low-density amorphous InGaZnO4 (5.24 g/cm³), O atom (bonded to 2 In and 1 Ga; 3.14 Å from the defect) at interstitial H (charge -1; as a hydroxyl; nearest metals Zn at 2.4 Å, In at 2.6 Å, In at 3.0 Å, Ga at 3.2 Å and Ga at 3.2 Å) by LAK on r2SCAN geometries (remark: such values missed their lab check; a learned potential made the glass; metals trap two of the electrons, and in HSE06 such forms are almost never as stable as charge +1; includes a lasting rearrangement of the glass) → quadrupole coupling C_Q of ¹⁷O 4.26 MHz
amorphous 10:1:1 indium-gallium-zinc oxide, O atom (bonded to 2 In and 1 Ga; 3.13 Å from the defect) at an O vacancy holding one H (charge +1; as H on metal; the missing O was bonded to 3 In; nearest metals In at 1.8 Å, In at 2.2 Å, In at 2.3 Å, In at 3.2 Å and In at 3.6 Å) by LAK on r2SCAN geometries (remark: such values missed their lab check; a learned potential made the glass) → quadrupole coupling C_Q of ¹⁷O 5.88 MHz
amorphous In-Ga-O with In:Ga = 1:1, O atom (bonded to 3 In and 1 Ga; 3.37 Å from the defect) at interstitial H (charge +1; as a hydroxyl; nearest metals Ga at 2.4 Å, In at 2.7 Å, Ga at 2.8 Å, In at 2.9 Å and In at 3.1 Å) by r2SCAN (remark: such values missed their lab check; a learned potential made the glass; includes a lasting rearrangement of the glass) → quadrupole coupling C_Q of ¹⁷O 1.79 MHz, field-gradient asymmetry η 0.36
amorphous 2:1:1 indium-gallium-zinc oxide, O atom (bonded to 1 In, 1 Ga and 1 Zn; 2.56 Å from the defect) at interstitial H (charge -1; as H on metal; nearest metals Zn at 1.7 Å, Zn at 1.7 Å, In at 2.5 Å, Ga at 3.0 Å and Zn at 3.2 Å) by r2SCAN (remark: such values missed their lab check; a learned potential made the glass; usually not the lowest form at this charge) → quadrupole coupling C_Q of ¹⁷O 5.26 MHz, field-gradient asymmetry η 0.36